Calculated properties

Within GGA-PBE, a sheet of Sr5SnO6 (remark: doubtful) is found to have an IP of 1.71 eV. Within HSE06@PBE, a 2D slab of SbAsN2 (biaxial strain ε∥ = +1.5%) is found to have an IP of 5.43 eV. A 2D slab of SnSSe (at the lattice parameters of PtSSe) was studied in HSE06 (remark: doubtful), where its IP equals 6.45 eV. A 2D slab of Bi2InSbTe6 was studied in HSE06@PBE (remark: doubtful), where its IP equals 5.34 eV. Within SCAN, a 2D slab of BiSbSe3 is found to have an IP of 5.82 eV. Within RPBE, a sheet of TiSeTe (remark: doubtful) is found to have an IP of 5.29 eV. A 2D slab of WSeS was studied in r2SCAN+SOC (remark: doubtful), where its IP equals 5.04 eV. A 2D slab of Al2BN3 (biaxial strain ε∥ = +1%) was studied in GGA-PBE, where its IP equals 5.32 eV. A 2D slab of BiSb3Se2Te4 was studied in GGA-PBEsol, where its IP equals 5.07 eV. A 2D slab of indium telluride (In2Te3) (at the lattice parameters of Sb2Te3) was studied in HSE06, where its IP equals 5.15 eV. Within GGA-PBEsol, a 2D slab of tin platinum sulfide (SnPtS4) is found to have an IP of 6.04 eV. A 2D slab of indium iodide (InI) was studied in LDA, where its IP equals 4.78 eV. A 2D slab of Pb2SSe (biaxial strain ε∥ = +1%) was studied in GGA-PBEsol (remark: doubtful), where its IP equals 4.45 eV. A sheet of GeBiSbTe4 was studied in HSE06 (remark: doubtful), where its IP equals 4.77 eV. A 2D slab of lead oxide (PbO) (at the lattice parameters of SnO) was studied in HSE06, where its IP equals 5.44 eV. Within HSE06@PBE, a sheet of Ga4SeS3 (remark: doubtful) is found to have an IP of 6.62 eV. Within GGA-PBE, a sheet of GeO is found to have an IP of 5.38 eV. A 2D slab of manganese bismuth telluride (MnBi2Te4) was studied in PBE+U, where its IP equals 4.85 eV. A 2D slab of platinum palladium sulfide (PtPdS4) (biaxial strain ε∥ = -3%) was studied in PBE0@PBE, where its IP equals 6.93 eV. Within HSE03, a 2D slab of tungsten selenide (WSe2) is found to have an IP of 5.38 eV. Within HSE06, a 2D slab of MoSeTe (remark: doubtful: the step to a band edge, which was taken from another method's bands, may not hold here) is found to have an IP of 4.98 eV. Within r²SCAN, a 2D slab of VSSe is found to have an IP of 6.07 eV. Within GGA-PBEsol, a 2D slab of BiSbTe3 (biaxial strain ε∥ = +0.5%) is found to have an IP of 5.17 eV. A sheet of SnS2 was studied in GGA-PBE, where its IP equals 6.86 eV. Within HSE06@PBE, a 2D slab of SnSb2Te4 (biaxial strain ε∥ = -1%) is found to have an IP of 4.60 eV. A sheet of GeS was studied in HSE06, where its IP equals 4.78 eV. A 2D slab of ScSbSeTe2 (biaxial strain ε∥ = -2.4%) was studied in HSE06 (remark: doubtful), where its IP equals 5.90 eV. Within r²SCAN, a sheet of YOBr (on the lattice of SbOBr) is found to have an IP of 7.54 eV. A 2D slab of Sb2Te3 was studied in LDA, where its IP equals 5.00 eV. A sheet of HfZrSe2Te2 (+3% biaxial strain in its plane) was studied in MS2 (remark: doubtful), where its IP equals 5.05 eV. Within GGA-PBE, a 2D slab of GeBrI (biaxial strain ε∥ = +1.5%) (remark: doubtful) is found to have an IP of 6.38 eV. A sheet of Tl4O3 (+2% biaxial strain in its plane) was studied in HSE06@PBE, where its IP equals 5.22 eV.